DFT results

HSE06 run on rhombohedral GaIn3ScN5 (#160) finished: lowest optical-branch frequency at the BZ center (negative for an imaginary mode) = 53.89 cm⁻¹
r2SCAN run on hexagonal diamond Si finished: lowest optical-branch frequency at the BZ center (negative for an imaginary mode) = 110.0 cm⁻¹, Tr(κL)/3 at 300 K = 127.2 W/m-K, κL (⊥ c, 300 K) = 132.5 W/m-K, lattice thermal conductivity parallel to c (300 K) = 116.8 W/m-K, direction-averaged lattice contribution to the thermal conductivity at 300 K with every element isotopically pure = 135.1 W/m-K; vs observed: Si (Fd-3m): thermal conductivity 150 W/(m K) (bulk); Si (diamond, Fd-3m): thermal conductivity 1.48 W/(cm K), or 148 W/(m K) (300 K)
r2SCAN+D3(BJ) run on orthorhombic AuS2Br (#20) finished: lowest optical-branch frequency at the BZ center (negative for an imaginary mode) = 36.14 cm⁻¹
vdW-DF3-opt1 run on KBC (P63/mmc) finished: lowest optical-branch frequency at the BZ center (negative for an imaginary mode) = 105.2 cm⁻¹
PBEsol run on MgZn4Se5 (I-4m2) finished: lowest optical-branch frequency at the BZ center (negative for an imaginary mode) = 45.78 cm⁻¹, direction-averaged optical dielectric constant = 6.793, static refractive index n(0) averaged over directions = 2.606, refractive index difference ne − no = -0.032
SevenNet-l3i5 (machine-learned potential) run on RbNaZnO2 (I4mm) finished: lowest optical-branch frequency at the BZ center (negative for an imaginary mode) = -103.7 cm⁻¹
PET-OMat-S (machine-learned potential) run on tetragonal In2MgTe4 (#111) finished: lowest optical-branch frequency at the BZ center (negative for an imaginary mode) = 41.50 cm⁻¹, Tr(κL)/3 at 300 K = 2.979 W/m-K, κL (⊥ c, 300 K) = 3.351 W/m-K, lattice thermal conductivity parallel to c (300 K) = 2.237 W/m-K, direction-averaged lattice contribution to the thermal conductivity at 300 K with every element isotopically pure = 3.020 W/m-K
PBEsol run on Al4Sn (I4/m) finished: lowest optical-branch frequency at the BZ center (negative for an imaginary mode) = 112.5 cm⁻¹
r2SCAN+D3(BJ) run on trigonal SiBiS3 (#162) finished: lowest optical-branch frequency at the BZ center (negative for an imaginary mode) = 26.45 cm⁻¹
PBEsol run on orthorhombic Pd2Nb (#71) finished: lowest optical-branch frequency at the BZ center (negative for an imaginary mode) = 137.1 cm⁻¹, electron-phonon coupling constant λ = 0.354, electron mean free path λ (300 K) = 8.550 nm
r2SCAN run on KSrP (R-3m) finished: lowest optical-branch frequency at the BZ center (negative for an imaginary mode) = 81.08 cm⁻¹, Tr(κL)/3 at 300 K = 2.171 W/m-K, κL (⊥ c, 300 K) = 1.926 W/m-K, lattice thermal conductivity parallel to c (300 K) = 2.662 W/m-K, direction-averaged lattice contribution to the thermal conductivity at 300 K with every element isotopically pure = 2.177 W/m-K
PBEsol run on ThCr2Si2-type LaCo2P2 (I4/mmm), at 4 GPa finished: lowest optical-branch frequency at the BZ center (negative for an imaginary mode) = 129.9 cm⁻¹
PBEsol run on orthorhombic Al4As3Sb (#25), +1% (001) biaxial strain finished: lowest optical-branch frequency at the BZ center (negative for an imaginary mode) = 66.26 cm⁻¹, Tr(κL)/3 at 300 K = 36.00 W/m-K, direction-averaged lattice contribution to the thermal conductivity at 300 K with every element isotopically pure = 36.38 W/m-K
r2SCAN run on cubic AlRh2Ti (#225) finished: lowest optical-branch frequency at the BZ center (negative for an imaginary mode) = 155.8 cm⁻¹
MACE-MPA-0 (machine-learned potential) run on hexagonal CuAuZr (#187) finished: lowest optical-branch frequency at the BZ center (negative for an imaginary mode) = 76.51 cm⁻¹
r2SCAN run on Ni2Al (Cmc21), at 10 GPa finished: lowest optical-branch frequency at the BZ center (negative for an imaginary mode) = 81.83 cm⁻¹
PET-OMAD-S (machine-learned potential) run on tetragonal NbCsNa2O4 (#121), -3% (001) biaxial strain finished: lowest optical-branch frequency at the BZ center (negative for an imaginary mode) = 80.60 cm⁻¹
rVV10 run on tetragonal Ta3ZrSi4Te4 (#107), +1.2% (001) biaxial strain finished: lowest optical-branch frequency at the BZ center (negative for an imaginary mode) = 66.25 cm⁻¹
r2SCAN run on Sn2Hg2ZnS5 (I-4m2) finished: lowest optical-branch frequency at the BZ center (negative for an imaginary mode) = -86.11 cm⁻¹
PBEsol run on trigonal Mn2CaP2 (#164), uniaxial [0001] strain of -0.75% finished: lowest optical-branch frequency at the BZ center (negative for an imaginary mode) = 156.7 cm⁻¹
HSE06 run on rhombohedral NiPtGe2Si2 (#166) finished: lowest optical-branch frequency at the BZ center (negative for an imaginary mode) = 55.96 cm⁻¹
r2SCAN run on CaIrRuSn2 (I-4m2) finished: lowest optical-branch frequency at the BZ center (negative for an imaginary mode) = 72.88 cm⁻¹
PET-OMat-S (machine-learned potential) run on Co7In (Fm-3m), on the lattice of Rh7In finished: lowest optical-branch frequency at the BZ center (negative for an imaginary mode) = -102.9 cm⁻¹
r2SCAN run on Sn5S4Se (R-3m) finished: lowest optical-branch frequency at the BZ center (negative for an imaginary mode) = -71.47 cm⁻¹